DFT results

formula & space group & theory & result \\
\hline
AgBa$_{4}$F$_{10}$ & R$\bar{3}$m & r2SCAN & average net Bader charge per Ag atom 1.28 e; average net Bader charge per Ba atom 1.72 e; average net Bader charge per F atom -0.81 e \\
ordered HgSe$_{0.8}$S$_{0.2}$ & R3m & r²SCAN+rVV10 & average net Bader charge per Hg atom 0.46 e; average net Bader charge per Se atom -0.43 e; average net Bader charge per S atom -0.59 e \\
RbEu2F7 & Cmmm & r2SCAN & average net Bader charge per Rb atom 0.93 e; average net Bader charge per Eu atom 2.32 e; average net Bader charge per F atom -0.80 e \\
Sr2Al2Si3 & C2/m & r2SCAN & average net Bader charge per Sr atom 1.37 e; average net Bader charge per Al atom 1.69 e; average net Bader charge per Si atom -2.04 e \\
NpMgRbTe$_{3}$ & Cmcm & r²SCAN+rVV10 & average net Bader charge per Rb atom 0.81 e; average net Bader charge per Mg atom 1.59 e; average net Bader charge per Np atom 1.67 e; average net Bader charge per Te atom -1.36 e \\
CsYIn2Cl6 & R3 & r²SCAN+rVV10 & average net Bader charge per Cs atom 0.87 e; average net Bader charge per Y atom 2.17 e; average net Bader charge per In atom 0.80 e; average net Bader charge per Cl atom -0.77 e \\
Ir$_{3}$FeLa$_{2}$P$_{4}$ & P$\bar{4}$m2 & r2SCAN & average net Bader charge per La atom 1.60 e; average net Bader charge per Fe atom 0.53 e; average net Bader charge per Ir atom -0.69 e; average net Bader charge per P atom -0.41 e \\
C$_{18}$H$_{12}$CrN$_{3}$O$_{2}$ & P$\bar{1}$ & r²SCAN+rVV10 & average net Bader charge per N atom -1.15 e; average net Bader charge per H atom 0.08 e; average net Bader charge per Cr atom 1.81 e; average net Bader charge per C atom 0.17 e; average net Bader charge per O atom -1.20 e \\
CrSiTe$_{4}$ & C2/m & r²SCAN+rVV10 & average net Bader charge per Cr atom 0.95 e; average net Bader charge per Si atom 0.70 e; average net Bader charge per Te atom -0.41 e \\
Ga$_{4}$Pt$_{3}$PdLa$_{2}$ & P$\bar{4}$m2 & r2SCAN & average net Bader charge per La atom 1.67 e; average net Bader charge per Pd atom -0.65 e; average net Bader charge per Pt atom -1.41 e; average net Bader charge per Ga atom 0.39 e \\
ordered GdOBr$_{0.5}$Cl$_{0.5}$ & P4mm & r²SCAN+rVV10 & average net Bader charge per Gd atom 2.12 e; average net Bader charge per O atom -1.35 e; average net Bader charge per Br atom -0.75 e; average net Bader charge per Cl atom -0.80 e \\
Ga$_{6}$CuPd & C2/m & r2SCAN & average net Bader charge per Pd atom -0.76 e; average net Bader charge per Cu atom -0.16 e; average net Bader charge per Ga atom 0.15 e \\